DFT results

Compound; Symmetry; Case; Theory; Computed minimum direct band gap [eV]
SrLa2SnO6; R3, no. 146; -; PBEsol; 3.804
HgAl4As4Se; R3m; on the lattice of HgGa4As4Se; LDA; 0.801